Sc4Ga3Si5 (Cm)
functional: r2SCAN+SOC
remark: doubtful: it includes the strain energy of another functional's geometry
enthalpy of formation: -0.46 eV atom⁻¹

Ni6SbAs (Cmmm)
functional: r2SCAN
enthalpy of formation: -0.07 eV atom⁻¹